Computed values

Q: What does PBEsol+D3(BJ) give for a (11-20)-oriented CdHg2Zn2S5 surface (R3m, rhombohedral) (4.0 Å film)?
A: The electron affinity χ is 3.6 eV.

Q: What does MACE-MPA-0 (machine-learned potential) give for the neutral V_Ag defect (10-fold site) in Ca5Ag3 (Fmmm, orthorhombic) (32-atom cell, Ag-rich)?
A: The defect formation energy is 1.1 eV.

Task: estimate the PET-OMat-S (machine-learned potential) result for TiTaNb2C3 (R3m).
Answer: bulk modulus K 233 GPa

Q: What does HSE06 give for the neutral Al_Pd defect in Ca2Pt3PdAl4 (P-4m2, tetragonal) (40-atom cell, from the pure elements) (remark: doubtful: it includes the strain energy of another functional's geometry)?
A: The defect formation energy is 1.8 eV.

Task: estimate the LDA result for a (11-20)-oriented Rb2YScS4 surface (P-3m1, trigonal) (5.9 Å film).
Answer: electron affinity χ 2.8 eV

Task: estimate the optB88-vdW result for In6AlGaSe6S2 (P1, triclinic).
Answer: electron effective mass m* 0.13 m0

Task: estimate the vdW-DF-cx result for the neutral V_Sb defect (site 2 of 5) in Sb10Se3 (R-3m, rhombohedral) (52-atom cell).
Answer: electronic density of states near the Fermi level (within about 0.4 eV) 0.236 states/eV per atom

Q: What does r2SCAN+D3(BJ)-ATM give for the neutral V_Si defect in CaNbSi2O7 (C2, monoclinic) (33-atom cell)?
A: The electronic density of states near the Fermi level (within about 0.4 eV) is 0.320 states/eV per atom.